Crystal & Space group & System & Method & Remark & Result \\
\hline
the reaction SiH4* + I* → SiH3* + HI* on Si-terminated NbSi2(10-12) & - & - & r2SCAN+rVV10//rev-vdW-DF2 & not checked against measurements & ΔE$_{rxn}$ (species adsorbed separately) 1.34 eV \\
reduced-density amorphous InGaZnO$_4$ (ρ = 5.53 g cm⁻³) & - & O atom (bonded to 2 Ga and 1 Zn; to 1 In, 2 Ga and 1 Zn without the defect; 2.96 Å from the defect) at interstitial H (charge -1; as a hydroxyl; nearest metals Zn at 2.4 Å, Zn at 2.5 Å, Zn at 2.6 Å, In at 3.3 Å and Ga at 3.4 Å) & HSE06 on r2SCAN geometries & such values missed their lab check; a learned potential made the glass; it may ionize in a larger cell; metals trap two of the electrons, and in HSE06 such forms are almost never as stable as charge +1; includes a lasting rearrangement of the glass & ¹⁷O quadrupolar coupling constant C_Q 5.92 MHz \\
wet-etch step in which F⁻(aq) cleaves the Si-Si bond of SiH$_2$(OH)-Si(GeH$_3$)$_3$ (cluster model of SiGe) & - & explicit solvation by 3 further H2O, 1 mol dm⁻³ etchant, by an associative mechanism & ωB97M-V/SMD//B3LYP-D4 & this method missed its lab check & electronic energy of the exit-channel complex relative to the separated-reactant asymptote -119.5 kJ mol⁻¹ \\
aqueous-phase hydrolysis of the In-N linkage by water in the InCl$_2$(H$_2$O)-NH$_2$ cluster representing InN & - & model with 3 extra explicit waters, bond hydrolysis in pure water & PBE0-D3(BJ)/SMD//B3LYP-D4 & this method missed its lab check; includes the metal's uptake of water; the metal may hold too few waters & ΔG(separated reactants → reactant complex) at 25 °C -2.3 kJ mol⁻¹; ΔG(separated reactants → TS) at 25 °C for In–N rupture 49.1 kJ mol⁻¹; free energy of the product complex with respect to the isolated reactants at 25 °C 12.5 kJ mol⁻¹ \\
H_i in a-In-Sn-O (In:Sn = 9:1) & - & q = +1, O–H group with O–Sn = 2.17 Å, O–In = 2.18, 2.26 Å, H···O = 1.43 Å to the next O & DFT-r2SCAN & a learned potential made the glass; this method's wavenumbers just missed their lab check & harmonic O-H stretching frequency 2408 cm-1; O-H bond length 1.032 angstrom; Q$_B$(H) 0.63 e \\
regular indium–oxygen bond near the interface of amorphous SiO$_2$ deposited on amorphous InGaZnO$_4$ (model 2) & - & 0.2 Å into the amorphous SiO2 from interface 2, total charge 0, reaction: In-O + H2O → In-OH + H-O & DFT-HSE06 & one path at one site in one model; the bonds that change differ from those named; not checked against measurements & activation energy for the reverse reaction, E$_a$,r 0.50 eV \\
aqueous cleavage of the Si-O bond of Si(OH)2-O in the ring Si(OH)2O(SiH2O) (a cluster model of strained SiO2) by acid hydrolysis with H3O⁺ & - & explicit solvation by 3 further H2O, 1 mol dm⁻³ etchant, by an associative mechanism & DLPNO-CCSD(T)/CBS//B3LYP-D4 plus ωB97M-V/SMD solvation & this method missed its lab check; probably too high, as the hydronium must stay beside the bond & ΔG(separated reactants → reactant complex) at 25 °C 34.1 kJ mol⁻¹; Gibbs energy of activation Δ‡G for TS1 measured from the isolated reactants (formation of the Si-O bond, 25 °C) 51.1 kJ mol⁻¹; relative free energy ΔG of the adduct IM1 at 25 °C (separated reactants taken as zero) 44.3 kJ mol⁻¹; ΔG of TS2 vs. separated reactants (H transfer, 25 °C) 46.3 kJ mol⁻¹; ΔG(IM2) relative to isolated reactants (adduct, T = 25 °C) 42.5 kJ mol⁻¹; free energy of TS3 with respect to the isolated reactants at 25 °C for Si–O bond cleavage with 3 hydrogen transfers 54.5 kJ mol⁻¹ \\
In-doped monoclinic ZrO$_2$ (P21/c) with In on 12.5% of cation sites and charge-compensating vacancies on 3.12% of O sites & - & fully relaxed, single Zr$_{28}$In$_4$O$_{62}$ SQS & DFT-PBEsol & not checked against measurements & energy relative to the polar orthorhombic Pca2_1 phase -46.8 meV per formula unit \\
reaction HCl + Nb(O)(OH)₂(NHNb(O)(OH)₂) → Nb(O)(OH)₂(NH₂) + Nb(O)Cl(OH)₂ in aqueous solution & - & undissociated molecules at 1 mol/L in pure water, no explicit solvent & ωB97M-V/SMD//B3LYP-D4 & checked against only a few measurements & free-energy change ΔG from reactants to products at 25 °C -83.3 kJ mol⁻¹; change in electronic energy on reaction -88.9 kJ mol⁻¹ \\
Mg$_2$Au & Pnma & r2SCAN-relaxed structure, b < a < c & DFT-PBEsol & - & ⟨v$_F$⟩ 10.4 ×10⁵ m/s \\
gas-phase reaction MnCp(C2H4)(CO)2 → MnCp(C2H4)(CO) + CO & - & - & CCSD(T)//PBE0-D3(BJ) & - & bond dissociation enthalpy (BDE) at 298 K 170.4 kJ mol⁻¹ \\
amorphous oxide with a metal composition of In:Ga:Zn = 2:1:2 & - & Zn atom (bonded to 4 O; 3.43 Å from the defect) at an O vacancy holding one H (charge -1; as H on metal; the missing O was bonded to 1 In, 1 Ga and 1 Zn; nearest metals Ga at 1.8 Å, Zn at 2.0 Å, In at 2.5 Å, Zn at 3.0 Å and Zn at 3.3 Å) & DFT-r2SCAN & such values missed their lab check; a learned potential made the glass; it may ionize in a larger cell; metals trap two of the electrons, and in HSE06 such forms are almost never as stable as charge +1; includes a lasting rearrangement of the glass & ⁶⁷Zn quadrupole coupling C_Q (eQV_zz/h) 15.0 MHz; quadrupolar asymmetry 0.47 \\
Al(CH$_3$)$_3$I* + Cu* -> Al(CH$_3$)$_2$I* + Cu(CH$_3$)* step on the Al-terminated θ-CuAl$_2$(001) slab & - & - & r2SCAN+rVV10//rev-vdW-DF2 & this method puts whole depositions too far uphill; the surface itself rearranges & ΔE$_{rxn}$ (species adsorbed separately) -0.31 eV \\
a single Co adatom on monolayer 1T-SnS2 & - & including any reaction with the surface & rev-vdW-DF2 & the same calculation in r2SCAN+rVV10 missed its lab check; it reacts with the surface, and a lower structure may well be missing & E$_b$ = E$_{slab}$ + E$_{atom}$ − E$_{slab}$+atom 4.51 eV \\
isolated slab with 12 metal-atom layers built from bulk ferroelectric Pca21 HfO$_2$ in the (001) orientation & - & P ∥ c, 1×2 cell, 1 O²⁻ moved (P− face → P+ face) per 52 Å² & LDA on r2SCAN+rVV10 geometries & not checked against measurements; rough, as the bare film leaves this phase & per-pair energy of adding charges to the surfaces of the bare film (negative means energetically favourable) 1.195 eV \\
cluster of 6 Cu atoms on the bare AlN(10$\bar{1}$0) surface & - & lowest-energy isomer identified, without surface reaction & DFT-PBEsol & the same calculation in r2SCAN+rVV10 missed its lab check; the flat form isn't level & E$_b$/n relative to isolated adatoms (positive = attractive) 0.87 eV; detachment energy of one atom to an isolated adatom 1.14 eV; per-atom energy with the bulk metal as zero 0.81 eV; cluster binding energy per atom with respect to atoms in vacuum (> 0 if bound) 3.27 eV; energy required to break up into separate 4- and 2-atom clusters on the surface 1.37 eV; energy required to break up into separate 3- and 3-atom clusters on the surface 1.18 eV \\
Fe/1T-ZrS$_2$ monolayer with one upper-face S monovacancy (one Fe atom, no substrate) & - & deposited from above, final relaxed position & r2SCAN+rVV10 & this method missed its lab check & z − z$_{mid}$, with z$_{mid}$ the mid-plane of the sheet 1.27 angstrom \\
amorphous In-Ga mixed oxide with a molar In-to-Ga ratio of 1:2 & - & O atom (bonded to 1 In and 3 Ga; to 1 In and 2 Ga without the defect; 3.02 Å from the defect) at interstitial H (charge -1; as a hydroxyl; nearest metals Ga at 2.3 Å, Ga at 2.5 Å, In at 2.7 Å, Ga at 2.9 Å and In at 3.1 Å) & DFT-r2SCAN & not checked against measurements; a learned potential made the glass; metals trap two of the electrons, and in HSE06 such forms are almost never as stable as charge +1; without the cell's charged background, about 0.2 eV higher per unit of positive charge; with the core hole its sign may differ & initial-state ΔBE(O 1s) vs. the O mean in the defect-free film 0.00 eV; initial-state ΔBE(O 1s) vs. the same atom without the defect -0.11 eV \\
dissociative attachment of a free electron to BeBr$_2$ (gas phase, products BeBr⁻ and Br) & - & - & r2SCAN-D4//ωB97X-D3(BJ) & not checked against measurements & 0 K thermochemical threshold energy 3.70 eV \\
rutile TiO2 & - & (110) film strained 50% of the way to the lattice of RhO2, space group Ima2, the ideal rutile cell's axes a ≤ b, single domain at 0 K and fixed strain & r2SCAN+rVV10 with PBEsol's Born charges and ε∞ & this method missed its lab check; functionals disagree on how polar it is; undoped rutile TiO2 comes out much too soft & mean static relative permittivity 2150; out-of-plane ε(0) 300; ε$_s$ along a 282; zero-frequency dielectric constant for E ∥ b 282; static permittivity parallel to the c axis 5890 \\
wurtzite Al$_{0.67}$Sc$_{0.33}$N doped with 8.33% La on the cation sites & - & stress-free, Al$_{28}$Sc$_{16}$La$_4$N$_{48}$ SQS supercell, one configuration, monodomain & r2SCAN+rVV10 & - & e33 (clamped-ion) -0.56 C/m2; e33 (internal-strain contribution) 2.96 C/m2; frozen-ion elastic constant C33 348 GPa \\
gas-phase reaction AsH2(SiMe3) → AsH2 + SiMe3 & - & - & PBE0-D3(BJ) & - & R(As-Si_LG) in the reactant, LG = leaving group 2.375 angstrom; total Wiberg-Mayer bond order to the leaving ligand 0.94; relaxed force constant (1/compliance constant) of the scissile bond 158 N/m; net Bader charge on the leaving group in the reactant 0.51 e; electronic dissociation energy to unrelaxed fragments 292 kJ mol⁻¹ \\
a free-standing (001) film of 6 cation layers cut from polar orthorhombic (Pca21) ZrO2 & - & polar axis c, 1×2 cell, with 2 × (OH⁻ added on the positive face and H⁺ added on the negative face), doped with 1 Sr for Zr and 1 O vacancy per 53 Å² cell, dopants in the outermost cation layer at the polarization's negative face & r2SCAN+rVV10 & not checked against measurements; sensitive to the arrangement of H; the k-mesh can miss a band edge & ionization energy at the positive polar face 6.67 eV; ionization potential (IP) of the negative polar face 6.52 eV; P+ surface electron affinity 2.66 eV; depth of the conduction band minimum below the vacuum level of the negative polar face 2.51 eV; calculated energy gap (counting any surface states) 4.01 eV \\
amorphous SiO2 with 4.1 OH per nm², carrying the product of O-H* + Ru(dmpd)2 → O-Ru(dmpd)* + Hdmpd & - & reaction Ru(dmpd)* + H2 → RuH(dmpd)* + H* (with that H on an atom that held the fragment), 1.45 nm² cell, gas at 10 Pa & transition-state theory on rev-vdW-DF2//r2SCAN+rVV10 & not checked against measurements; one patch of a glass that a learned potential made; the precursor's own reaction is doubtful; the slab has a lower form & log10 of the rate constant from the adsorbed state in s⁻¹ at 250 °C 5.4 \\
adsorbed SiH$_3$Cl on bare Cu(111) & - & molecular adsorbate, areal density 1.14 nm⁻² & vdW-DF2 & the same calculation in r2SCAN+rVV10 missed its lab check; at best metastable, as a reacted form is lower in r2SCAN+rVV10 & adsorbate binding energy E$_b$ (more negative = stronger binding) -0.21 eV \\
reaction Al(CH3CH(CH2)CH3)(iPr-amd)* → Al(iPr-amd)* + CH3CH(CH2)CH3* on Al/Co-terminated CoAl(110) & - & iPr-amd: N,N'-diisopropylacetamidinate & rev-vdW-DF2 & this method missed its lab check & forward activation barrier from the adsorbed reactant 0.10 eV \\
clean Mo(110) & - & reaction C2H5O* + H2 → EtOH + H* at a full inhibitor layer of ethanol (bound by EtOH → C2H5O* + ½ H2; 5.9 per nm²), 1.54 nm² surface unit cell & rev-vdW-DF2//r2SCAN+rVV10 & r2SCAN+rVV10 missed its lab check on layers' densities and losses; the reference surface relaxed to a lower form & overall reaction energy, separated reactants to separated products 0.35 eV \\
4H-silicon carbide & P6$_3$mc & nitrogen diffusing interstitially, path: the lowest for long-range travel within one plane, charge -1 & DFT-r2SCAN & a rival form or path lies close; not checked against measurements & volume of migration, defined as +∂E$_m$/∂p 1.4 Å^3; strain derivative of the migration barrier for biaxial strain in the (001) plane (tensile positive) 8 meV/%; minimum strain derivative of the migration barrier over orientations, uniaxial stress along [100] (tensile strain positive) -65 meV/%; (∂E$_m$/∂ε)_max over orientations, uniaxial stress along [100], tension positive 140 meV/% \\
clean α-Al$_2$O$_3$(0001) surface & - & ordered monolayer of the amine C4H11N (R-NH2 → RNH2*, R = butyl), packing density 2.56 molecules/nm², 1 per supercell & rev-vdW-DF2 & this kind of calculation missed its lab check; such changes were mostly too negative & work function shift relative to the uncoated surface, from the vacuum potential step in the absence of band bending -1.51 eV \\
isolated system of one neutral gallium atom and one neutral germanium atom & - & collision: head-on, energy: CM frame, electronic state: lowest found & scalar-relativistic Hartree-Fock & not checked against measurements & closest-approach distance at 1000 eV 0.575 angstrom; closest-approach distance at 3000 eV 0.4003 angstrom \\
amorphous oxide with a metal composition of In:Ga:Zn = 4:1:1 & - & O atom (neighbours In at 2.06 Å (which has 6 O), In at 2.07 Å (5 O), In at 2.18 Å (6 O)), defect-free, melt-quenched sample 1 & LAK ΔSCF on r2SCAN geometries & not checked against measurements; a learned potential made the glass & O 1s BE shift vs. mean O BE of the defect-free film -0.11 eV \\
reaction GeH$_2$F(g) → GeHF(g) + H(g) & - & - & ωB97M-V//ωB97X-D3(BJ) & not checked against measurements & 0 K bond dissociation energy 1.77 eV \\